DFT results

When the reaction SiH3Br* → SiH3* + Br* on Si-terminated TiSi(210) (axes b < c < a) is calculated with harmonic transition-state theory on rev-vdW-DF2 (remark: this method missed its lab check on barriers; it probably has a faster way to split), the log10 k_fwd (s⁻¹) at 200 °C is 12.4, the log10 k_fwd (s⁻¹) at 300 °C is 12.4, the log10 k_fwd (s⁻¹) at 400 °C is 12.4, the log₁₀(k_−1/s⁻¹), reverse step, per site with θ = 1 for each reacting adsorbate, T = 300 °C is 10.6 and the base-10 logarithm of the reactive sticking coefficient at 300 °C is 0.0.
We ran harmonic transition-state theory on rev-vdW-DF2 on the reaction SiHF* → SiF* + H* on Si-terminated tetragonal MoSi2(112) (remark: this method missed its lab check on barriers; the surface itself rearranges) and found that its log10 k_fwd (s⁻¹) at 200 °C is 5.9, its log10 k_fwd (s⁻¹) at 300 °C is 7.0, its log10 k_fwd (s⁻¹) at 400 °C is 7.8 and its log₁₀(k_−1/s⁻¹), reverse step, per site with θ = 1 for each reacting adsorbate, T = 300 °C is 6.0.
We ran harmonic transition-state theory on optB88-vdW//rev-vdW-DF2 on the reaction HN(CH3)2* → N(CH3)2* + H* on Al-terminated Al3Ti(110) (remark: the same calculation in rev-vdW-DF2 missed its lab check on barriers) and found that its log10 k_fwd (s⁻¹) at 200 °C is 3.1, its log10 k_fwd (s⁻¹) at 300 °C is 4.9, its log10 k_fwd (s⁻¹) at 400 °C is 6.2, its log₁₀(k_−1/s⁻¹), reverse step, per site with θ = 1 for each reacting adsorbate, T = 300 °C is 2.7 and its base-10 logarithm of the reactive sticking coefficient at 300 °C is -2.3.
When the reaction cyclo[C(C(CH3)2)CHCHC(CH3)(O)CHCH]* + O* → cyclo[C(C(CH2)(CH3))CHCHC(CH3)(O)CHCH]* + OH* on Ru(10-11) is calculated with harmonic transition-state theory on RPBE//rev-vdW-DF2, the log10 of the forward rate constant in site⁻¹ s⁻¹ at 200 °C and unit coverages is 0.3, the log10 of the forward rate constant in site⁻¹ s⁻¹ at 300 °C and unit coverages is 2.6, the log10 of the forward rate constant in site⁻¹ s⁻¹ at 400 °C and unit coverages is 4.2 and the log₁₀(k_−1/s⁻¹), reverse step, per site with θ = 1 for each reacting adsorbate, T = 300 °C is 4.1.
When the reaction Ni(tmeda)Cl2* → Ni(CH3N(CH3)CH2CHN(CH3)CH3)Cl2* + H* on Ni-terminated δ-Ni2Si(100) (axes b < a < c) (tmeda: tetramethylethylenediamine) is calculated with harmonic transition-state theory on RPBE//rev-vdW-DF2 (remark: may be bound too weakly, as this method favours another spin), the log10 k_fwd (s⁻¹) at 200 °C is 5.7, the log10 k_fwd (s⁻¹) at 300 °C is 7.3, the log10 k_fwd (s⁻¹) at 400 °C is 8.4, the log₁₀(k_−1/s⁻¹), reverse step, per site with θ = 1 for each reacting adsorbate, T = 300 °C is 3.5 and the base-10 logarithm of the reactive sticking coefficient at 300 °C is -3.3.
When the dissociation of SiIOC(CH3)(CHC(CH3)(O))* into acac* and SiI* on Si-terminated CoSi2(111) (acac: acetylacetonate) is calculated with harmonic transition-state theory on rev-vdW-DF2 (remark: this method missed its lab check on barriers), the log10 k_fwd (s⁻¹) at 200 °C is -0.7, the log10 k_fwd (s⁻¹) at 300 °C is 1.8, the log10 k_fwd (s⁻¹) at 400 °C is 3.6 and the log₁₀(k_−1/s⁻¹), reverse step, per site with θ = 1 for each reacting adsorbate, T = 300 °C is 3.4.
When CH3OH* → CH3O* + H* on Co(0001) is calculated with harmonic transition-state theory on r2SCAN+rVV10//rev-vdW-DF2 (remark: the same calculation in rev-vdW-DF2 missed its lab check on barriers), the log10 k_fwd (s⁻¹) at 200 °C is 6.5, the log10 k_fwd (s⁻¹) at 300 °C is 7.6, the log10 k_fwd (s⁻¹) at 400 °C is 8.4, the log₁₀(k_−1/s⁻¹), reverse step, per site with θ = 1 for each reacting adsorbate, T = 300 °C is -1.4 and the base-10 logarithm of the reactive sticking coefficient at 300 °C is -2.6.
When the reaction CHNH2* → CNH2* + H* on Si/Ti-terminated Ti5Si3(0001) is calculated with harmonic transition-state theory on r2SCAN+rVV10//rev-vdW-DF2 (remark: the same calculation in rev-vdW-DF2 missed its lab check on barriers; run without spin, with rev-vdW-DF2's change with spin added; the program warned about an electronic state), the log10 k_fwd (s⁻¹) at 200 °C is 6.0, the log10 k_fwd (s⁻¹) at 300 °C is 7.3, the log10 k_fwd (s⁻¹) at 400 °C is 8.2 and the log₁₀(k_−1/s⁻¹), reverse step, per site with θ = 1 for each reacting adsorbate, T = 300 °C is -2.1.
When the dissociation step *Rh(CH2CHCH2)(CO) → *Rh(CO) + *CH2CHCH2 on the (111) facet of Rh is calculated with harmonic transition-state theory on RPBE//rev-vdW-DF2 (remark: DFT didn't follow the whole path), the log10 k_fwd (s⁻¹) at 200 °C is 6.9, the log10 k_fwd (s⁻¹) at 300 °C is 7.8, the log10 k_fwd (s⁻¹) at 400 °C is 8.5 and the log₁₀(k_−1/s⁻¹), reverse step, per site with θ = 1 for each reacting adsorbate, T = 300 °C is 11.0.
When SiBr3* → SiBr2* + Br* on Mo(110) is calculated with harmonic transition-state theory on r2SCAN+rVV10//rev-vdW-DF2 (remark: the same calculation in rev-vdW-DF2 missed its lab check on barriers; the saddle is mainly another motion than the bond's breaking; further bonds break past the saddle), the log10 k_fwd (s⁻¹) at 200 °C is 11.7, the log10 k_fwd (s⁻¹) at 300 °C is 11.8, the log10 k_fwd (s⁻¹) at 400 °C is 11.9 and the log₁₀(k_−1/s⁻¹), reverse step, per site with θ = 1 for each reacting adsorbate, T = 300 °C is -7.4.
We ran harmonic transition-state theory on RPBE//rev-vdW-DF2 on Al(N(CH3)2)Cl* decomposition to AlCl* and N(CH3)2* on the Al termination of RuAl(100) and found that its log10 k_fwd (s⁻¹) at 200 °C is 2.1, its log10 k_fwd (s⁻¹) at 300 °C is 4.0, its log10 k_fwd (s⁻¹) at 400 °C is 5.4 and its log₁₀(k_−1/s⁻¹), reverse step, per site with θ = 1 for each reacting adsorbate, T = 300 °C is 9.3.
When the reaction Al(iPr-amd)Cl2* → Al(iPr-amd)Cl* + Cl* on Al-terminated θ-CuAl2(001) (iPr-amd: N,N'-diisopropylacetamidinate) is calculated with harmonic transition-state theory on rev-vdW-DF2 (remark: this method missed its lab check on barriers), the log10 k_fwd (s⁻¹) at 200 °C is 10.0, the log10 k_fwd (s⁻¹) at 300 °C is 10.6, the log10 k_fwd (s⁻¹) at 400 °C is 11.0, the log₁₀(k_−1/s⁻¹), reverse step, per site with θ = 1 for each reacting adsorbate, T = 300 °C is 7.5 and the base-10 logarithm of the reactive sticking coefficient at 300 °C is -0.4.
When the reaction Al(CH3CH(CH2)CH3)(N(CH3)2)* → Al(N(CH3)2)* + CH3CH(CH2)CH3* on Al-terminated Al3Ta(110) is calculated with harmonic transition-state theory on optB88-vdW//rev-vdW-DF2 (remark: the same calculation in rev-vdW-DF2 missed its lab check on barriers), the log10 k_fwd (s⁻¹) at 200 °C is 1.3, the log10 k_fwd (s⁻¹) at 300 °C is 3.2, the log10 k_fwd (s⁻¹) at 400 °C is 4.5 and the log₁₀(k_−1/s⁻¹), reverse step, per site with θ = 1 for each reacting adsorbate, T = 300 °C is 10.4.
When the reaction ZnF* → Zn* + F* on W(110) is calculated with harmonic transition-state theory on r2SCAN+rVV10//rev-vdW-DF2 (remark: the same calculation in rev-vdW-DF2 missed its lab check on barriers), the log10 k_fwd (s⁻¹) at 200 °C is 10.7, the log10 k_fwd (s⁻¹) at 300 °C is 11.0, the log10 k_fwd (s⁻¹) at 400 °C is 11.2 and the log₁₀(k_−1/s⁻¹), reverse step, per site with θ = 1 for each reacting adsorbate, T = 300 °C is 8.6.
When the reaction Ni(cyclo[CCHCHCHCH])(CH2CHCH2)* → Ni(CH2CHCH2)* + cyclo[CCHCHCHCH]* on Ni/Si-terminated NiSi(111) is calculated with harmonic transition-state theory on r2SCAN+rVV10//rev-vdW-DF2 (remark: the same calculation in rev-vdW-DF2 missed its lab check on barriers; the barrier may be far too high, as the path may not begin at the reactant's lowest pose; DFT didn't follow the whole path), the log10 k_fwd (s⁻¹) at 200 °C is 7.4, the log10 k_fwd (s⁻¹) at 300 °C is 8.3, the log10 k_fwd (s⁻¹) at 400 °C is 8.8 and the log₁₀(k_−1/s⁻¹), reverse step, per site with θ = 1 for each reacting adsorbate, T = 300 °C is 2.3.
We ran harmonic transition-state theory on r2SCAN+rVV10//rev-vdW-DF2 on Al(C2H5)3Cl(a) → Al(C2H5)3(a) + Cl(a) on IrAl(110)-Al/Ir (remark: the same calculation in rev-vdW-DF2 missed its lab check on barriers; a bond is so stretched that an adsorbate may be little more than its pieces) and found that its log10 k_fwd (s⁻¹) at 200 °C is 10.4, its log10 k_fwd (s⁻¹) at 300 °C is 10.8, its log10 k_fwd (s⁻¹) at 400 °C is 11.0 and its log₁₀(k_−1/s⁻¹), reverse step, per site with θ = 1 for each reacting adsorbate, T = 300 °C is 7.8.
When the reaction SiI3N(CH3)2* → SiI2N(CH3)2* + I* on Si-terminated NbSi2(10-12) is calculated with harmonic transition-state theory on r2SCAN+rVV10//rev-vdW-DF2 (remark: the same calculation in rev-vdW-DF2 missed its lab check on barriers; further bonds break past the saddle), the log10 k_fwd (s⁻¹) at 200 °C is 10.5, the log10 k_fwd (s⁻¹) at 300 °C is 10.8, the log10 k_fwd (s⁻¹) at 400 °C is 11.0, the log₁₀(k_−1/s⁻¹), reverse step, per site with θ = 1 for each reacting adsorbate, T = 300 °C is -5.0 and the base-10 logarithm of the reactive sticking coefficient at 300 °C is -0.2.
When the reaction Mo((CH3)3CN)2(N(CH3)2)* → Mo((CH3)3CN)(N(CH3)2)* + (CH3)3CN* on Si-terminated Mo3Si(110) is calculated with harmonic transition-state theory on RPBE//rev-vdW-DF2, the log10 k_fwd (s⁻¹) at 200 °C is 1.8, the log10 k_fwd (s⁻¹) at 300 °C is 3.6, the log10 k_fwd (s⁻¹) at 400 °C is 4.9 and the log₁₀(k_−1/s⁻¹), reverse step, per site with θ = 1 for each reacting adsorbate, T = 300 °C is -1.1.
When bond scission in Ta(CH3)3(NH3)Cl2* to give Ta(CH3)2(NH3)Cl2* and CH3* on the N-terminated ε-TaN(10-11) slab is calculated with harmonic transition-state theory on rev-vdW-DF2 (remark: this method missed its lab check on barriers; the barrier may be far too high, as the path may not begin at the reactant's lowest pose), the log10 k_fwd (s⁻¹) at 200 °C is 6.9, the log10 k_fwd (s⁻¹) at 300 °C is 8.1, the log10 k_fwd (s⁻¹) at 400 °C is 8.9 and the log₁₀(k_−1/s⁻¹), reverse step, per site with θ = 1 for each reacting adsorbate, T = 300 °C is -6.0.
We ran harmonic transition-state theory on optB88-vdW//rev-vdW-DF2 on the elementary step HBr* → Br* + H* on the Al-terminated (110) surface of γ-phase TiAl (remark: the same calculation in rev-vdW-DF2 missed its lab check on barriers) and found that its log10 k_fwd (s⁻¹) at 200 °C is 12.0, its log10 k_fwd (s⁻¹) at 300 °C is 12.0, its log10 k_fwd (s⁻¹) at 400 °C is 12.0, its log₁₀(k_−1/s⁻¹), reverse step, per site with θ = 1 for each reacting adsorbate, T = 300 °C is -2.1 and its base-10 logarithm of the reactive sticking coefficient at 300 °C is -0.2.
When the reaction HI* → H* + I* on Sc/Si-terminated ScSi(010) (axes c < a < b) is calculated with harmonic transition-state theory on r2SCAN+rVV10//rev-vdW-DF2 (remark: the same calculation in rev-vdW-DF2 missed its lab check on barriers; the saddle is mainly another motion than the bond's breaking), the log10 k_fwd (s⁻¹) at 200 °C is 11.7, the log10 k_fwd (s⁻¹) at 300 °C is 11.9, the log10 k_fwd (s⁻¹) at 400 °C is 12.1 and the base-10 logarithm of the reactive sticking coefficient at 300 °C is 0.0.
We ran harmonic transition-state theory on optB88-vdW//rev-vdW-DF2 on SiClI3(ads) → SiClI2(ads) + I(ads) on Si-terminated C54-phase TiSi2(111) (remark: the same calculation in rev-vdW-DF2 missed its lab check on barriers) and found that its log10 k_fwd (s⁻¹) at 200 °C is 11.4, its log10 k_fwd (s⁻¹) at 300 °C is 11.7, its log10 k_fwd (s⁻¹) at 400 °C is 11.9, its log₁₀(k_−1/s⁻¹), reverse step, per site with θ = 1 for each reacting adsorbate, T = 300 °C is 1.2 and its base-10 logarithm of the reactive sticking coefficient at 300 °C is 0.0.
When *Al(CH3)2Cl2 + *RhCl2 → *Al(CH3)Cl2 + *Rh(CH3)Cl2 on the mixed Al/Rh-terminated RhAl(110) surface is calculated with harmonic transition-state theory on optB88-vdW//rev-vdW-DF2 (remark: the same calculation in rev-vdW-DF2 missed its lab check on barriers; a lower path, on which other bonds change too, may exist), the log10 of the forward rate constant in site⁻¹ s⁻¹ at 200 °C and unit coverages is 0.7, the log10 of the forward rate constant in site⁻¹ s⁻¹ at 300 °C and unit coverages is 2.7, the log10 of the forward rate constant in site⁻¹ s⁻¹ at 400 °C and unit coverages is 4.1 and the log₁₀(k_−1/s⁻¹), reverse step, per site with θ = 1 for each reacting adsorbate, T = 300 °C is 1.8.
When the elementary step CH3CCH* → CH2CCH* + H* on the Si-terminated (011) surface of PtSi (axes b < a < c) is calculated with harmonic transition-state theory on r2SCAN+rVV10//rev-vdW-DF2 (remark: the same calculation in rev-vdW-DF2 missed its lab check on barriers; no saddle, as the path falls straight to the products), the log10 k_fwd (s⁻¹) at 200 °C is -1.4, the log10 k_fwd (s⁻¹) at 300 °C is 1.2, the log10 k_fwd (s⁻¹) at 400 °C is 3.0, the log₁₀(k_−1/s⁻¹), reverse step, per site with θ = 1 for each reacting adsorbate, T = 300 °C is 3.1 and the base-10 logarithm of the reactive sticking coefficient at 300 °C is 0.0.